Simulation summary

AlPt5 (space group P4/mmm) | RPA@r²SCAN (remark: doubtful: it includes the strain energy of another functional's geometry) | formation energy: -0.4 eV/atom
monoclinic fergusonite lutetium orthoniobate, uniaxial strain ε = -1% along [010] | HSE06 hybrid DFT (remark: doubtful) | mean electron effective mass: 1.42 m_e
Ca2AsH (space group P4/nmm) | DFT (PBEsol) | formation energy: -1.0 eV/atom
orthorhombic barium metatitanate, +5.4% shear, axes [001] and [010] | r2SCAN meta-GGA | calculated smallest direct gap: 2.786 eV; vs experimental value: unstrained BaTiO3 (tetragonal, P4mm): smallest direct gap 3.13 eV (single crystal, 298 K, from k^2 extrapolation, optical absorption edge)
SnCu2Tl2Se4 (space group C2/m) | SevenNet-0 (machine-learned potential) | lowest optical phonon at the zone centre (negative if imaginary): 19.73 cm⁻¹
WTiN (space group P4/nmm) | HSE03 | calculated band gap: 0.0 eV
C14H8O2 (space group P2_1/c), at 1 GPa | r²SCAN+D3(BJ) (remark: doubtful) | hole mass (harmonic mean over directions): 3.610 m_e
BST 50/50 (BaSrTi2O6) (space group Cm) | rigid-ion Morse (force field) (remark: doubtful) | volume: 12 Å³/atom
Pd5Ti3 (space group P4/mmm), uniaxial strain ε = +2.4% along [100] | DFT (PBEsol) | volume: 15 Å³/atom
GaCoAu4 (space group Cmmm) | DFT (PBEsol) | density of states within about 0.2 eV of the Fermi level: 0.753 states/eV per atom | spin polarisation near the Fermi level: -48.24 % | shear modulus (Hill average): 27.10 GPa | Young's modulus (Hill average): 76.99 GPa | largest spin moment on one atom: 1.346 μB | Poisson's ratio (Hill average): 0.421
AlIn3N3As (space group Pm), +2.4% biaxial strain parallel to (100), zero out-of-plane strain | DFT (PBEsol) | energy relative to the unstrained cell: 14.65 meV/atom | mean in-plane stress, positive in tension: 5.663 GPa
In3Ga4BN8 (space group P3m1) | PET-OMAD-S (machine-learned potential) | formation energy: -0.2 eV/atom